Relaxed structures from a DFT study of interstitial Zn at the Al core of the 30° Shockley partial in AlP (F-43m)

They can include metastable forms and reference structures, such as a clean host or a free molecule. Learned potentials proposed many of the starting structures, and made any amorphous part.

The defect in the perfect supercell (Al288P288Zn, charge +1, net moment 1 μB), relaxed in r2SCAN:
577
Lattice="20.1282 -18.9771 0 20.1282 18.9771 0 0 0 15.4947" pbc="T T T"
P 20.128 -16.602 0
Al 22.371 -15.81 0.001
P 15.652 -13.418 0.006
P 22.364 -13.44 0
Al 24.602 -12.651 0.001
Al 17.894 -12.639 0.004
P 11.183 -10.278 0
P 17.892 -10.271 0.001
P 24.599 -10.279 0
Al 13.418 -9.482 0.001
Al 20.129 -9.482 0.001
Al 26.834 -9.491 0.001
P 13.419 -7.112 0
P 20.127 -7.112 0.001
P 26.831 -7.119 0.001
Al 8.948 -6.325 0
Al 15.655 -6.322 0
Al 22.363 -6.323 0
Al 29.065 -6.331 0.004
P 8.948 -3.953 -0.001
P 15.655 -3.951 0
P 22.362 -3.952 0
P 29.051 -3.958 0.006
Al 4.481 -3.162 -0.001
Al 11.185 -3.161 0
Al 17.891 -3.16 0
Al 24.596 -3.162 0.001
Al 31.272 -3.159 0.027
P 4.475 -0.791 0
P 11.183 -0.789 0
P 17.891 -0.789 0
P 24.6 -0.791 0
P 31.308 -0.791 -0.001
Al 0.018 0.008 -0.001
Al 6.714 0.001 0
Al 13.42 0.001 0
Al 20.128 0.001 0
Al 26.834 0.001 0.001
Al 33.537 0.008 0.015
P 6.71 2.372 0
P 13.419 2.373 0
P 20.128 2.373 0
P 26.837 2.372 0
P 33.546 2.375 -0.001
Al 8.948 3.163 0
Al 15.655 3.162 0
Al 22.364 3.161 0
Al 29.071 3.165 0
Al 35.767 3.199 0.027
P 8.945 5.535 0
P 15.655 5.535 0
P 22.366 5.534 -0.001
P 29.075 5.535 0
Al 11.182 6.323 0
Al 17.892 6.321 0
Al 24.602 6.324 0
Al 31.309 6.329 0.001
P 11.18 8.697 0
P 17.893 8.696 0.001
P 24.603 8.697 0
Al 13.417 9.482 0
Al 20.13 9.48 -0.001
Al 26.84 9.487 0
P 13.416 11.86 0
P 20.131 11.859 -0.001
P 26.839 11.86 0
Al 15.654 12.632 -0.001
Al 22.371 12.646 0
P 22.367 15.021 -0.001
Al 17.97 15.76 0.131
Al 19.012 -15.807 1.94
P 19.01 -13.439 1.937
P 25.719 -13.442 1.937
Al 14.532 -12.637 1.944
Al 21.248 -12.647 1.938
P 14.536 -10.27 1.94
P 21.245 -10.277 1.937
P 27.954 -10.28 1.937
Al 10.065 -9.487 1.937
Al 16.773 -9.482 1.939
Al 23.482 -9.487 1.937
P 10.065 -7.116 1.936
P 16.773 -7.112 1.937
P 23.48 -7.116 1.937
P 30.19 -7.118 1.937
Al 12.301 -6.323 1.937
Al 19.009 -6.322 1.937
Al 25.715 -6.326 1.938
Al 32.424 -6.33 1.939
P 5.595 -3.955 1.936
P 12.302 -3.951 1.936
P 19.008 -3.951 1.937
P 25.71 -3.954 1.94
P 32.426 -3.955 1.936
Al 7.833 -3.162 1.936
Al 14.538 -3.161 1.937
Al 21.244 -3.161 1.937
Al 27.941 -3.162 1.944
Al 34.654 -3.156 1.949
P 1.119 -0.791 1.938
P 7.828 -0.79 1.937
P 14.537 -0.789 1.937
P 21.246 -0.79 1.937
P 27.954 -0.791 1.937
P 34.663 -0.789 1.94
Al 3.362 0.003 1.937
Al 10.066 0.001 1.937
Al 16.774 0.001 1.937
Al 23.481 0 1.937
Al 30.186 0.003 1.94
Al 36.892 0.009 1.95
P 3.356 2.373 1.937
P 10.064 2.373 1.937
P 16.773 2.373 1.937
P 23.483 2.371 1.936
P 30.191 2.373 1.937
P 36.902 2.376 1.936
Al 5.595 3.164 1.937
Al 12.301 3.162 1.937
Al 19.01 3.161 1.937
Al 25.718 3.163 1.937
Al 32.424 3.167 1.94
P 12.3 5.535 1.937
P 19.01 5.535 1.937
P 25.72 5.534 1.936
P 32.428 5.537 1.937
Al 7.828 6.325 1.937
Al 14.536 6.322 1.937
Al 21.247 6.321 1.936
Al 27.955 6.326 1.937
P 14.536 8.697 1.937
P 21.249 8.695 1.936
P 27.957 8.697 1.936
Al 10.062 9.486 1.937
Al 16.773 9.481 1.937
Al 23.486 9.484 1.936
P 16.774 11.86 1.938
P 23.486 11.858 1.936
Al 25.724 12.65 1.936
Al 19.02 12.609 1.95
P 19.064 14.985 2.019
Al 21.29 15.818 1.951
P 20.129 -16.603 3.874
Al 22.368 -15.81 3.874
P 15.655 -13.439 3.874
P 22.364 -13.441 3.874
Al 17.892 -12.646 3.875
Al 24.602 -12.65 3.874
P 11.182 -10.278 3.874
P 17.891 -10.276 3.874
P 24.6 -10.278 3.874
Al 13.417 -9.482 3.876
Al 20.128 -9.485 3.874
Al 26.836 -9.489 3.874
P 13.418 -7.112 3.875
P 20.127 -7.114 3.874
P 26.836 -7.117 3.874
Al 8.949 -6.325 3.873
Al 15.654 -6.322 3.874
Al 22.362 -6.324 3.874
Al 29.07 -6.327 3.875
P 8.95 -3.953 3.872
P 15.654 -3.951 3.874
P 22.361 -3.953 3.875
P 29.072 -3.954 3.874
P 35.784 -3.955 3.873
Al 4.49 -3.162 3.877
Al 11.185 -3.161 3.873
Al 17.89 -3.161 3.874
Al 24.595 -3.162 3.876
Al 31.305 -3.162 3.877
P 4.475 -0.791 3.874
P 11.182 -0.789 3.874
P 17.891 -0.789 3.874
P 24.6 -0.791 3.874
P 31.308 -0.791 3.874
P 38.022 -0.79 3.873
Al 0.004 0.005 3.875
Al 6.713 0.002 3.874
Al 13.419 0.001 3.874
Al 20.127 0 3.874
Al 26.834 0.001 3.874
Al 33.539 0.006 3.88
P 6.71 2.373 3.874
P 13.419 2.373 3.874
P 20.128 2.372 3.874
P 26.836 2.372 3.874
P 33.546 2.374 3.874
Al 8.948 3.163 3.874
Al 15.655 3.162 3.874
Al 22.364 3.16 3.873
Al 29.07 3.165 3.874
Al 35.78 3.168 3.877
P 8.945 5.535 3.874
P 15.655 5.535 3.874
P 22.366 5.532 3.872
P 29.074 5.535 3.874
Al 11.182 6.324 3.874
Al 17.891 6.322 3.874
Al 24.602 6.323 3.873
Al 31.308 6.329 3.874
P 11.181 8.697 3.874
P 17.892 8.696 3.874
P 24.604 8.695 3.873
Al 13.416 9.485 3.874
Al 20.133 9.472 3.877
Al 26.84 9.487 3.873
P 20.139 11.844 3.884
P 13.418 11.86 3.873
P 26.841 11.859 3.873
Al 15.652 12.646 3.875
Al 22.375 12.644 3.876
P 22.384 15.018 3.884
Al 17.885 15.819 3.902
Al 19.011 -15.809 5.81
P 19.01 -13.44 5.81
P 25.719 -13.441 5.81
Al 14.536 -12.647 5.81
Al 21.247 -12.648 5.81
P 14.537 -10.277 5.81
P 21.246 -10.277 5.81
P 27.954 -10.279 5.81
Al 10.064 -9.487 5.811
Al 16.773 -9.485 5.811
Al 23.482 -9.487 5.81
P 10.065 -7.116 5.811
P 16.772 -7.114 5.811
P 23.482 -7.115 5.81
P 30.191 -7.117 5.81
Al 12.3 -6.321 5.811
Al 19.008 -6.323 5.811
Al 25.717 -6.325 5.81
Al 32.425 -6.329 5.81
P 5.605 -3.956 5.81
P 12.3 -3.95 5.811
P 19.007 -3.952 5.811
P 25.717 -3.954 5.81
P 32.427 -3.955 5.81
Al 7.839 -3.162 5.81
Al 14.537 -3.16 5.811
Al 21.242 -3.161 5.811
Al 27.952 -3.163 5.81
Al 34.659 -3.161 5.81
P 1.12 -0.79 5.81
P 7.829 -0.79 5.811
P 14.537 -0.789 5.811
P 21.245 -0.79 5.811
P 27.954 -0.791 5.81
P 34.665 -0.791 5.81
Al 3.36 0.003 5.81
Al 10.066 0.002 5.811
Al 16.773 0.001 5.811
Al 23.481 0 5.811
Al 30.186 0.002 5.81
Al 36.898 0.006 5.81
P 3.355 2.373 5.81
P 10.065 2.373 5.811
P 16.773 2.373 5.811
P 23.482 2.372 5.811
P 30.191 2.373 5.81
P 36.903 2.374 5.81
Al 5.594 3.165 5.81
Al 12.302 3.163 5.811
Al 19.009 3.161 5.811
Al 25.717 3.163 5.811
Al 32.424 3.167 5.81
P 12.3 5.535 5.811
P 19.01 5.534 5.811
P 25.72 5.534 5.811
P 32.428 5.537 5.81
Al 7.827 6.326 5.81
Al 14.536 6.323 5.811
Al 21.249 6.315 5.81
Al 27.955 6.326 5.811
P 14.536 8.697 5.81
P 21.253 8.686 5.81
P 27.956 8.697 5.811
Al 10.062 9.486 5.81
Al 16.772 9.483 5.81
Al 23.488 9.482 5.81
P 16.773 11.859 5.81
P 23.491 11.855 5.81
Al 19.011 12.64 5.81
Al 25.727 12.649 5.81
P 19.021 15.016 5.809
Al 21.257 15.817 5.81
P 20.129 -16.603 7.747
Al 22.368 -15.81 7.746
P 15.655 -13.439 7.747
P 22.365 -13.441 7.747
Al 17.892 -12.646 7.746
Al 24.602 -12.65 7.747
P 11.182 -10.278 7.747
P 17.891 -10.277 7.747
P 24.6 -10.279 7.747
Al 13.417 -9.482 7.745
Al 20.128 -9.485 7.747
Al 26.836 -9.489 7.747
P 13.418 -7.112 7.747
P 20.127 -7.115 7.747
P 26.836 -7.117 7.747
Al 8.949 -6.325 7.748
Al 15.654 -6.322 7.747
Al 22.362 -6.324 7.747
Al 29.07 -6.327 7.746
P 8.95 -3.953 7.749
P 15.654 -3.951 7.747
P 22.361 -3.953 7.746
P 29.072 -3.954 7.747
P 35.784 -3.956 7.747
Al 4.49 -3.162 7.743
Al 11.185 -3.161 7.748
Al 17.89 -3.161 7.747
Al 24.595 -3.162 7.745
Al 31.304 -3.162 7.744
P 4.475 -0.791 7.747
P 11.183 -0.789 7.748
P 17.891 -0.789 7.747
P 24.6 -0.791 7.747
P 31.308 -0.791 7.746
P 38.022 -0.79 7.747
Al 0.004 0.005 7.745
Al 6.713 0.002 7.747
Al 13.42 0.001 7.748
Al 20.127 0 7.747
Al 26.834 0.001 7.747
Al 33.538 0.006 7.74
P 6.71 2.373 7.747
P 13.419 2.373 7.747
P 20.128 2.372 7.747
P 26.837 2.372 7.747
P 33.546 2.374 7.746
Al 8.947 3.164 7.747
Al 15.655 3.162 7.748
Al 22.364 3.16 7.748
Al 29.071 3.164 7.747
Al 35.78 3.168 7.744
P 8.945 5.535 7.747
P 15.655 5.535 7.747
P 22.366 5.532 7.749
P 29.074 5.535 7.747
Al 11.182 6.324 7.747
Al 17.891 6.322 7.747
Al 24.602 6.323 7.748
Al 31.308 6.328 7.747
P 11.181 8.697 7.747
P 17.892 8.696 7.747
P 24.603 8.696 7.748
Al 13.416 9.484 7.746
Al 20.133 9.472 7.743
Al 26.84 9.487 7.748
P 20.139 11.844 7.736
P 13.418 11.859 7.747
P 26.84 11.859 7.748
Al 15.652 12.646 7.745
Al 22.375 12.644 7.745
P 22.384 15.018 7.736
Al 17.885 15.819 7.716
P 19.065 14.985 9.598
Al 19.012 -15.808 9.681
P 19.01 -13.439 9.683
P 25.719 -13.442 9.684
Al 14.532 -12.637 9.677
Al 21.248 -12.647 9.683
P 14.536 -10.27 9.681
P 21.245 -10.277 9.684
P 27.954 -10.28 9.684
Al 10.065 -9.487 9.684
Al 16.773 -9.482 9.682
Al 23.482 -9.487 9.683
P 10.065 -7.116 9.685
P 16.773 -7.112 9.684
P 23.48 -7.116 9.683
P 30.19 -7.118 9.683
Al 12.301 -6.323 9.684
Al 19.009 -6.322 9.684
Al 25.715 -6.326 9.682
Al 32.424 -6.33 9.681
P 5.595 -3.955 9.685
P 12.302 -3.951 9.685
P 19.008 -3.951 9.684
P 25.71 -3.954 9.681
P 32.426 -3.956 9.684
Al 7.833 -3.162 9.685
Al 14.538 -3.161 9.685
Al 21.244 -3.161 9.684
Al 27.941 -3.162 9.677
Al 34.654 -3.156 9.67
P 1.119 -0.791 9.683
P 7.828 -0.79 9.684
P 14.537 -0.789 9.684
P 21.246 -0.79 9.684
P 27.954 -0.791 9.684
P 34.662 -0.789 9.68
Al 3.362 0.003 9.684
Al 10.066 0.001 9.684
Al 16.774 0.001 9.684
Al 23.481 0 9.684
Al 30.186 0.003 9.681
Al 36.891 0.008 9.671
P 3.356 2.373 9.683
P 10.064 2.373 9.684
P 16.773 2.373 9.684
P 23.483 2.371 9.685
P 30.191 2.373 9.684
P 36.902 2.375 9.684
Al 5.595 3.164 9.684
Al 12.301 3.162 9.684
Al 19.01 3.161 9.684
Al 25.718 3.163 9.684
Al 32.424 3.167 9.681
P 12.3 5.535 9.684
P 19.01 5.535 9.684
P 25.72 5.534 9.685
P 32.428 5.537 9.684
Al 7.828 6.325 9.684
Al 14.536 6.322 9.684
Al 21.247 6.321 9.685
Al 27.956 6.326 9.684
P 14.536 8.697 9.683
P 21.249 8.695 9.685
P 27.957 8.697 9.685
Al 10.062 9.486 9.683
Al 16.773 9.481 9.684
Al 23.486 9.484 9.685
P 16.774 11.86 9.683
P 23.486 11.858 9.685
Al 19.02 12.609 9.67
Al 25.724 12.65 9.685
Al 21.29 15.818 9.67
Al 17.971 15.758 11.487
P 20.128 -16.602 11.62
Al 22.371 -15.811 11.62
P 15.652 -13.419 11.615
P 22.364 -13.441 11.62
Al 24.602 -12.651 11.62
Al 17.894 -12.639 11.617
P 11.183 -10.278 11.621
P 17.892 -10.271 11.62
P 24.598 -10.279 11.62
Al 13.418 -9.482 11.62
Al 20.129 -9.482 11.62
Al 26.834 -9.491 11.62
P 13.419 -7.112 11.621
P 20.127 -7.112 11.621
P 26.831 -7.119 11.62
Al 8.948 -6.325 11.621
Al 15.655 -6.322 11.621
Al 22.363 -6.323 11.621
Al 29.064 -6.331 11.617
P 8.948 -3.954 11.621
P 15.655 -3.951 11.621
P 22.362 -3.952 11.621
P 29.051 -3.958 11.615
P 35.784 -3.951 11.624
Al 4.481 -3.162 11.622
Al 11.184 -3.161 11.621
Al 17.891 -3.161 11.621
Al 24.596 -3.162 11.62
Al 31.272 -3.159 11.594
P 4.475 -0.791 11.62
P 11.182 -0.789 11.621
P 17.892 -0.789 11.621
P 24.6 -0.791 11.621
P 31.308 -0.791 11.621
P 38.018 -0.792 11.624
Al 0.018 0.007 11.622
Al 6.714 0.001 11.621
Al 13.42 0.001 11.621
Al 20.128 0 11.621
Al 26.834 0.001 11.62
Al 33.537 0.007 11.605
P 6.71 2.372 11.621
P 13.419 2.373 11.621
P 20.128 2.373 11.621
P 26.837 2.372 11.621
P 33.546 2.375 11.621
Al 8.948 3.163 11.621
Al 15.655 3.162 11.621
Al 22.364 3.161 11.621
Al 29.071 3.165 11.62
Al 35.767 3.198 11.594
P 8.945 5.535 11.621
P 15.655 5.535 11.621
P 22.366 5.534 11.622
P 29.075 5.535 11.621
Al 11.182 6.323 11.621
Al 17.892 6.321 11.621
Al 24.602 6.324 11.621
Al 31.309 6.329 11.62
P 11.181 8.697 11.621
P 17.892 8.696 11.62
P 24.603 8.697 11.621
Al 13.417 9.481 11.62
Al 20.13 9.48 11.622
Al 26.84 9.487 11.621
P 13.416 11.86 11.62
P 20.131 11.859 11.621
P 26.84 11.86 11.621
Al 15.654 12.632 11.622
Al 22.371 12.647 11.621
P 22.367 15.021 11.621
Al 19.041 -15.779 13.558
P 19.016 -13.419 13.558
P 25.717 -13.443 13.558
Al 14.532 -12.639 13.558
Al 21.255 -12.638 13.558
P 14.536 -10.271 13.558
P 21.248 -10.27 13.558
P 27.948 -10.285 13.558
Al 10.065 -9.487 13.558
Al 16.774 -9.482 13.558
Al 23.485 -9.484 13.558
P 10.065 -7.116 13.558
P 16.773 -7.112 13.558
P 23.481 -7.114 13.558
P 30.173 -7.131 13.558
Al 32.406 -6.367 13.558
Al 12.301 -6.322 13.558
Al 19.009 -6.322 13.558
Al 25.716 -6.325 13.558
P 5.594 -3.955 13.558
P 12.301 -3.951 13.558
P 19.009 -3.951 13.558
P 25.713 -3.954 13.558
P 32.319 -3.992 13.557
Al 7.832 -3.162 13.558
Al 14.538 -3.16 13.558
Al 21.244 -3.161 13.558
Al 27.944 -3.161 13.558
Al 34.502 -3.22 13.558
Zn 36.893 -2.367 13.555
P 1.123 -0.789 13.558
P 7.828 -0.791 13.558
P 14.537 -0.789 13.558
P 21.246 -0.789 13.558
P 27.954 -0.79 13.558
P 34.668 -0.793 13.557
Al 3.367 0.004 13.558
Al 10.066 0.001 13.558
Al 16.773 0.001 13.558
Al 23.481 0 13.558
Al 30.185 0.004 13.558
Al 36.901 0.173 13.558
P 3.355 2.373 13.558
P 10.064 2.373 13.558
P 16.773 2.373 13.558
P 23.483 2.372 13.558
P 30.192 2.373 13.558
P 36.901 2.488 13.557
Al 5.595 3.164 13.558
Al 12.301 3.162 13.558
Al 19.01 3.162 13.558
Al 25.718 3.163 13.558
Al 32.423 3.169 13.558
P 12.3 5.535 13.558
P 19.01 5.535 13.558
P 25.72 5.534 13.558
P 32.428 5.538 13.558
Al 7.825 6.322 13.558
Al 14.536 6.321 13.558
Al 21.247 6.322 13.558
Al 27.956 6.326 13.558
P 14.536 8.697 13.558
P 21.249 8.696 13.558
P 27.957 8.698 13.558
Al 10.055 9.475 13.558
Al 16.773 9.475 13.558
Al 23.486 9.485 13.558
P 16.773 11.855 13.558
P 23.485 11.859 13.558
Al 19.009 12.632 13.557
Al 25.724 12.65 13.558
P 19.008 15.025 13.557
Al 21.265 15.821 13.557
P 35.784 -3.951 15.491
P 38.018 -0.791 15.491
